NbSb (P2₁3, cubic)
functional: r2SCAN
Nb 4d partial density of states at the Fermi level per eV per Nb atom: 1.32
Sb 5s partial density of states at the Fermi level per eV per Sb atom: 0.026
Sb 5p partial density of states at the Fermi level per eV per Sb atom: 0.12

Cu₃In (Pmmn, orthorhombic)
functional: r2SCAN
Cu 3d partial density of states at the Fermi level per eV per Cu atom: 0.10
In 5s partial density of states at the Fermi level per eV per In atom: 0.096
In 5p partial density of states at the Fermi level per eV per In atom: 0.48

Hf6Cu7Zn16 (Fm-3m)
functional: r2SCAN
Hf 5d partial density of states at the Fermi level per eV per Hf atom: 1.32
Cu 3d partial density of states at the Fermi level per eV per Cu atom: 0.078
Zn 3d partial density of states at the Fermi level per eV per Zn atom: 0.017

IrAuZn2 (P4/mmm)
functional: r2SCAN
Ir 5d partial density of states at the Fermi level per eV per Ir atom: 0.26
Au 5d partial density of states at the Fermi level per eV per Au atom: 0.043
Zn 3d partial density of states at the Fermi level per eV per Zn atom: 0.009